Simulation summary

formula; system; theory; Mo-N distance (new bond, first product) [Å]; MBO(Mo–N) for the new bond in the first product; net atomic charge of Mo in the first product by Hirshfeld partitioning [e]; length of the newly formed H–Br bond in the second product [Å]; MBO(H–Br) for the new bond in the second product
the gas-phase reaction MoO2Br2 + SiH3NHSiH3 → MoO2(N(SiH3)2)Br + HBr; "second reactant: a molecular model of an imide bridge; surface modeled: silicon nitride"; ωB97X-D3(BJ); 1.91; 0.97; 0.88; 1.42; 0.99